With DFT (LDA), we obtain for h-BN [#194] (+2% equibiaxial strain in (0001), other strain components zero) an average electron effective mass of 0.50 m_0. Calculations on InAlO3 [C2/m] with DFT-PBE yield an average electron effective mass of 0.26 m_0. With SCAN, we obtain for orthorhombic Sr$_2$HfTiO$_6$ [#25] ([010], [100] shear strain component = +4.5%) an average electron effective mass of 1.56 m_0. With GFN1-xTB (tight binding), we obtain for a nanosheet of ordered MoSe$_{0.5}$S$_{1.5}$ (uniaxial Δa/a$_0$ = +1.6% at fixed transverse dimensions, with a the shortest lattice vector) an average electron effective mass of 0.54 m_0. Calculations on monoclinic ordered GaP$_{0.875}$Sb$_{0.125}$ [#8] (ε = +4.5% along [010], all other strain components zero) with GLLB-SC yield an average electron effective mass of 0.16 m_0. With DFT-PBEsol, we obtain for TaSbO5 [P2/m] (-2.4% biaxial strain in the (001) plane) an average electron effective mass of 0.32 m_0. Calculations on rhombohedral Ba$_2$SbTaO$_6$ [#148] with DFT-r2SCAN yield an average electron effective mass of 0.46 m_0. With DFT-PBEsol, we obtain for tetragonal TaSbV$_2$O$_{10}$ [#75] (-1.6% (001) biaxial strain) an average electron effective mass of 1.17 m_0. With DFT-PBEsol, we obtain for trigonal YLuO$_3$ [#156] an average electron effective mass of 0.43 m_0. Calculations on Na2O [Pnma] with DFT-PBE yield an average electron effective mass of 0.30 m_0. With DFT (LDA), we obtain for trigonal HfSiC$_2$ [#156] an average electron effective mass of 0.34 m_0. With DFT-PBEsol, we obtain for triclinic SbTiNbO$_6$ [#2] (remark: doubtful: the result may have an error that comes from the set-up or the analysis) an average electron effective mass of 1.33 m_0. Calculations on rhombohedral MgCd$_2$ZnO$_4$ [#160] with DFT-PBEsol (remark: doubtful: the gap is so narrow that the bands may be inverted) yield an average electron effective mass of 0.08 m_0. Calculations on θ-Al2O3 [C2/m] (+1.6% biaxial strain in the (001) plane) with DFT-PBE yield an average electron effective mass of 0.36 m_0. With DFT-PBEsol, we obtain for Be3ZnO4 [Amm2] an average electron effective mass of 0.45 m_0. Calculations on Li2SbNbO6 [P4/m] with DFT-PBEsol yield an average electron effective mass of 0.35 m_0. With DFT-PBE, we obtain for monoclinic Sc$_3$InAlN$_5$ [#8] (+1.2% (100) biaxial strain) an average electron effective mass of 0.48 m_0. Calculations on tetragonal ordered Sn$_{0.5}$Ge$_{0.5}$S [#99] with DFT-PBE yield an average electron effective mass of 0.37 m_0. Calculations on cubic SrHfO$_3$ [#221] (at a pressure of 4 GPa) with DFT-PBE yield an average electron effective mass of 0.47 m_0. Calculations on cubic CsTlCl$_3$ [#225] with DFT-PBEsol yield an average electron effective mass of 0.26 m_0. Calculations on ScInO3 [R3c] with DFT-PBEsol yield an average electron effective mass of 0.39 m_0. With DFT-PBE, we obtain for Ti3SiO8 [C2/m] (remark: doubtful) an average electron effective mass of 0.95 m_0. With PBE+D3(BJ), we obtain for trigonal ordered Ti$_{0.5}$Zr$_{0.5}$S$_2$ [#156] (-1.5% [11$\bar{2}$0] uniaxial strain) (remark: doubtful: the gap is so narrow that the bands may be inverted) an average electron effective mass of 0.91 m_0. Calculations on monoclinic SnZnO$_2$ [#8] with PBE+D3(BJ) yield an average electron effective mass of 0.21 m_0. With DFT-PBEsol, we obtain for Sc2InAlN4 [P3m1] an average electron effective mass of 0.25 m_0. With DFT-PBEsol, we obtain for tetragonal ordered In$_{0.8}$Al$_{0.2}$N [#139] an average electron effective mass of 0.11 m_0. With PBE+D3, we obtain for monoclinic Cd$_2$Zn$_2$S$_3$Se [#6] an average electron effective mass of 0.12 m_0. Calculations on Ge3Si3N8 [C2] with DFT-PBEsol yield an average electron effective mass of 0.37 m_0. With DFT-PBE, we obtain for trigonal LaYSc$_2$O$_6$ [#164] (+1% (10$\bar{1}$0) biaxial strain) an average electron effective mass of 0.98 m_0. With GLLB-SC, we obtain for In2SeS [P-6m2] (-1.5% uniaxial strain along [11-20]) an average electron effective mass of 0.15 m_0. Calculations on double perovskite Sr$_2$MgWO$_6$ [#87] (at a pressure of 5 GPa) with DFT-PBE (remark: doubtful) yield an average electron effective mass of 1.20 m_0. Calculations on K4ZnP2 [C2221] (+4.5% biaxial strain in the (001) plane) with DFT-PBEsol yield an average electron effective mass of 0.24 m_0.